* Ba1 Se3 Si1 in C2/m: PBEsol frequency of the lowest Γ-point optical mode (negative values denote imaginary frequencies) 33.72 cm^-1, average electronic part of the relative permittivity 6.492, long-wavelength index of refraction (isotropic average) 2.548
* ordered Zr1.5Ti1.5Te2 in Amm2, -1% uniaxial strain parallel to [100]: r²SCAN+D3(BJ) frequency of the lowest Γ-point optical mode (negative values denote imaginary frequencies) 64.08 cm^-1
* Nb1 W1 in Fd-3m, -3% [001] uniaxial strain, lateral dimensions fixed: PBEsol frequency of the lowest Γ-point optical mode (negative values denote imaginary frequencies) 178.4 cm^-1
* Au3 In1 Sc4 in R-3m: r²SCAN frequency of the lowest Γ-point optical mode (negative values denote imaginary frequencies) 20.53 cm^-1
* N3 Ta2 Ti1 in P-62c: PBEsol frequency of the lowest Γ-point optical mode (negative values denote imaginary frequencies) 150.6 cm^-1, 300 K lattice-scattering resistivity in the basal plane 25.34 μΩ-cm, phonon-limited resistivity along the c axis at 300 K 16.56 μΩ-cm, EPC constant λ 0.304, electron mean free path at 300 K 9.791 nm
* Au1 Mo1 V2 in P4/mmm: PET-MAD-S 1.6 (machine-learned potential) frequency of the lowest Γ-point optical mode (negative values denote imaginary frequencies) 114.6 cm^-1
* Co1 Ir1 Mo2 Ru2 Si6 in Fmm2, +2.4% shear deformation between [010] and [001]: PET-OMAD-S (machine-learned potential) frequency of the lowest Γ-point optical mode (negative values denote imaginary frequencies) 122.5 cm^-1
* 6H-ZnS in P63mc: PBEsol frequency of the lowest Γ-point optical mode (negative values denote imaginary frequencies) 42.06 cm^-1, average electronic part of the relative permittivity 6.073, long-wavelength index of refraction (isotropic average) 2.464, birefringence Δn (ne − no) 0.008; vs experimental value: ZnS (phase not stated): electronic permittivity = 5.13; ZnS (wurtzite, P63mc): size of the birefringence = 0.004 (single crystal, at 1400 nm); ZnS (β, F-43m): refractive index = 2.4
* Al4 As3 Ga1 Sb2 in R3m: PET-OMat-S (machine-learned potential) frequency of the lowest Γ-point optical mode (negative values denote imaginary frequencies) 39.37 cm^-1
* Ag1 Ga1 Ni2 in P4/mmm, lattice parameters set to PdNi2Ga values: HSE06 (remark: doubtful: it relaxed to a cell whose proportions differ from the given one's by over 8%) frequency of the lowest Γ-point optical mode (negative values denote imaginary frequencies) 21.01 cm^-1
* AuCuCoSn in P3m1: PBEsol frequency of the lowest Γ-point optical mode (negative values denote imaginary frequencies) 103.5 cm^-1, 300 K lattice-scattering resistivity in the basal plane 23.15 μΩ-cm, phonon-limited resistivity along the c axis at 300 K 35.54 μΩ-cm, EPC constant λ 0.325, electron mean free path at 300 K 5.181 nm
* Ca1 Cd2 Se5 Zn2 in R3m: r²SCAN frequency of the lowest Γ-point optical mode (negative values denote imaginary frequencies) 12.12 cm^-1
* Heusler ScNi2In: r²SCAN frequency of the lowest Γ-point optical mode (negative values denote imaginary frequencies) 122.7 cm^-1
* iodine trichloride (ICl3) in P-1: HSE06+D3 frequency of the lowest Γ-point optical mode (negative values denote imaginary frequencies) 38.60 cm^-1
* Lu2PdAg in P4/mmm, +1.5% uniaxial strain along [110]: MACE-MPA-0 (machine-learned potential) frequency of the lowest Γ-point optical mode (negative values denote imaginary frequencies) 52.67 cm^-1
* Ba2 O1 Sb2 Zn2 in P63/mmc: PBEsol frequency of the lowest Γ-point optical mode (negative values denote imaginary frequencies) 36.83 cm^-1
* Co5Al3 in Im-3m: PBEsol frequency of the lowest Γ-point optical mode (negative values denote imaginary frequencies) 129.6 cm^-1
* Cd5 O1 S4 in I-4m2: PET-OMAD-S (machine-learned potential) frequency of the lowest Γ-point optical mode (negative values denote imaginary frequencies) 35.68 cm^-1, lattice thermal conductivity (κxx + κyy + κzz)/3 at 300 K 6.250 W/(m·K), lattice thermal conductivity κ⊥ (normal to c) at 300 K 7.287 W/(m·K), average κL at 300 K (isotopically pure) 6.429 W/(m·K)
* Cd1 Hg4 Se4 Te1 in Imm2: PBEsol frequency of the lowest Γ-point optical mode (negative values denote imaginary frequencies) 18.17 cm^-1
* Cd1 K1 O2 Rb1 in I4mm: PBEsol frequency of the lowest Γ-point optical mode (negative values denote imaginary frequencies) 64.52 cm^-1
* barium orthogermanate (Ba2GeO4) in I4/mmm: MACE-MPA-0 (machine-learned potential) frequency of the lowest Γ-point optical mode (negative values denote imaginary frequencies) 89.75 cm^-1
* Sc2O3 in C2/m: r²SCAN frequency of the lowest Γ-point optical mode (negative values denote imaginary frequencies) 104.3 cm^-1
* Co1 Pt8 in I4/mmm, under 10 GPa: PBEsol frequency of the lowest Γ-point optical mode (negative values denote imaginary frequencies) 100.5 cm^-1
* In2 Mn1 Zr6 in P-62m: PBEsol frequency of the lowest Γ-point optical mode (negative values denote imaginary frequencies) 61.48 cm^-1
* B1 Be2 F2 O3 Rb1 in R32: PBEsol frequency of the lowest Γ-point optical mode (negative values denote imaginary frequencies) 72.87 cm^-1, lattice thermal conductivity (κxx + κyy + κzz)/3 at 300 K 3.378 W/(m·K), lattice thermal conductivity κ⊥ (normal to c) at 300 K 4.559 W/(m·K), lattice thermal conductivity parallel to c (300 K) 1.016 W/(m·K), average κL at 300 K (isotopically pure) 3.402 W/(m·K)
* Ba2 Ge1 In3 in R-3m: r²SCAN frequency of the lowest Γ-point optical mode (negative values denote imaginary frequencies) 32.46 cm^-1
* Fe1 Nb1 W1 in Imma: HSE06 (remark: doubtful) frequency of the lowest Γ-point optical mode (negative values denote imaginary frequencies) 90.16 cm^-1
* Cu5 Ni1 Pt2 in I4/mmm, -2% (100) biaxial strain: PBEsol frequency of the lowest Γ-point optical mode (negative values denote imaginary frequencies) 62.98 cm^-1
* Ba2SH2 in P-3m1, at 1.5 GPa: PBEsol frequency of the lowest Γ-point optical mode (negative values denote imaginary frequencies) 76.05 cm^-1, average electronic part of the relative permittivity 4.494, long-wavelength index of refraction (isotropic average) 2.120, birefringence Δn (ne − no) 0.015
* Mg1 Pb2 Sn1 Te4 in R3m, -1% (11-20) biaxial strain: PBEsol frequency of the lowest Γ-point optical mode (negative values denote imaginary frequencies) 43.63 cm^-1
* In2Al3As3P2 in R3m: PBEsol frequency of the lowest Γ-point optical mode (negative values denote imaginary frequencies) 40.61 cm^-1
* cuprous oxide (Cu2O) in Fm-3m: MACE-MPA-0 (machine-learned potential) frequency of the lowest Γ-point optical mode (negative values denote imaginary frequencies) -237.2 cm^-1